InGaZnO₄ (amorphous, quench rate = 270 K/ps), O atom (bonded to 1 In, 1 Ga and 1 Zn; 3.38 Å from the defect) at an O vacancy (charge 0; the missing O was bonded to 2 In, 1 Ga and 1 Zn; nearest metals Ga at 1.5 Å, Zn at 2.2 Å, In at 2.3 Å, In at 2.8 Å and Ga at 3.3 Å) by r²SCAN (remark: such values missed their lab check; a learned potential made the glass) => C_Q(¹⁷O) 5.24 MHz, quadrupolar asymmetry 0.39